Computed values

r2SCAN-D4/SMD//B3LYP-D4 predicts that Si–Ge bond oxidation in SiH2(GeH3)-GeH3 (SiGe model cluster) by aqueous HO2⁻ (3 further explicit waters, etchant at 1 mol/L, multistep oxidation) (remark: this method missed its lab check; ωB97M-V's barriers for Ge and SiGe are far above those from measured etch rates) has a ΔG‡(25 °C, largest rise from reactants or any earlier minimum) of 29.0 kJ mol⁻¹ and a log10 of the Eyring rate constant per bond (s⁻¹) at 25 °C and 1 M etchant of 7.7. r2SCAN+SOC + Boltzmann transport with a constant mean free path predicts that NbRh3 (space group P63/mmc) (r2SCAN structure) (remark: not checked against measurements) has a transverse orbital magnetoresistance ratio averaged over three axes for field times mean free path of 100 T nm of 1.9 %, a transverse orbital magnetoresistance ratio averaged over three axes for field times mean free path of 1000 T nm of 33 %, an orbital LMR at B × MFP = 100 T nm (mean of three axes) of 0.35 % and an orbital LMR at B × MFP = 1000 T nm (mean of three axes) of 5.1 %. harmonic transition-state theory on optB88-vdW//rev-vdW-DF2 gives the conversion of adsorbed CH3C(O)CC(CH)O and adsorbed oxygen into adsorbed CH2C(O)CC(CH)O and adsorbed OH on Mo(110) (remark: the same calculation in rev-vdW-DF2 missed its lab check on barriers) a log10 of the forward rate constant in site⁻¹ s⁻¹ at 200 °C and unit coverages of -3.4, a log10 of the forward rate constant in site⁻¹ s⁻¹ at 300 °C and unit coverages of -0.6, a log10 of the forward rate constant in site⁻¹ s⁻¹ at 400 °C and unit coverages of 1.3 and a log10 k_b (s⁻¹ per site, unit coverages) at 300 °C of 9.4. B2GP-PLYP-D3(BJ)//ωB97X-D3(BJ) gives the gas-phase DEA reaction CH3F + e⁻ → CH2F + H⁻ (remark: not checked against measurements) a thermochemical threshold at 0 K of 3.69 eV. rev-vdW-DF2 predicts that one Ir atom on a free-standing trigonal-prismatic (1H) TaS2 monolayer missing one S atom from its upper face (where it lands from below) has a Bader charge on the Ir atom of -0.23 e, a Hirshfeld magnetic moment of Ir of 0.00 μB, a total magnetisation of 0 μB, a r_min(Ir–S) of 2.21 angstrom and a r_min(Ir–Ta) of 2.62 angstrom. scalar-relativistic MP2 gives the B–Ni pair (neutral atoms, isolated) (lowest electronic state found, spin-unrestricted) (remark: unlike r2SCAN's) a N↑ − N↓ at 0.25 Å separation of 1. r2SCAN-D4//ωB97X-D3(BJ) gives the gas-phase dissociative ionization e⁻ + MoCl4(NEtMe) → MoCl4⁺ + NEtMe + 2 e⁻ (remark: not checked against measurements) a thermochemical threshold at 0 K of 10.39 eV. DFT-r2SCAN gives titanium on the silicon site (Ti_Si) in 3C-SiC (in its lowest form at each charge) (remark: not checked against measurements) a defect relaxation volume for q = 0 of 5.3 Å^3, a biaxial strain coefficient of the formation energy, (001) plane, tensile strain positive, charge state q = 0 of -102 meV/% and a strain coefficient of the formation energy for uniaxial stress along [110], tension positive, charge state q = 0 of -54 meV/%.